r²SCAN predicts that Ru substituting for Mo (Ru_Mo) in TaWMoN3 in P3, trigonal (1 out of 6) (remark: doubtful: the result may have an error that comes from the set-up or the analysis) has a ⟨d⟩ from the doped site to its 6 NNs of 2.285 Å.
HSE06 predicts that neutral Cu at an interstitial site (Cu_i) in SnGe7Se7Te in Pm, monoclinic (32-atom supercell, elemental reference states) (remark: doubtful: it includes the strain energy of another functional's geometry) has a formation energy E_f of 0.9 eV.
GGA-PBEsol gives TiIrCo6 in P4/mmm a N(E) within ~0.4 eV of E_F of 1.444 states/eV per atom, a spin polarization ratio near the Fermi energy of 4.77 % and a highest spin magnetic moment among all atomic sites of 0.841 μ_B.
LAK predicts that rhombohedral BiAlO3 in R3c has a computed largest energy gap near the Fermi level of 3.626 eV and a computed energy separation between the highest filled and lowest empty states of 3.626 eV.
WC predicts that MgPbSnSe3(11-20) surface in P3m1, trigonal (8.3 Å thick layer) has an electron affinity of 3.5 eV.
vdW-DF-cx predicts that a 2D sheet of TaWS3Se in Cm, monoclinic (2 ML) has a N(E) within ~0.2 eV of E_F of 0.484 states/eV per atom.
DD-r2SCANH gives a neutral P vacancy (next to 2 Ga and 2 In) in InGa3P2As2 in Pmm2 (32-atom cell) a computed largest energy gap near the Fermi level of 0.524 eV and a computed energy separation between the highest filled and lowest empty states of 0.000 eV.
sX-LDA predicts that the (11-20) surface of SrGa2Si2 in P-3m1 (8.4 Å film) (remark: doubtful: the gap is so narrow that the bands may be crossed or inverted) has a computed lowest direct bandgap of 0.325 eV.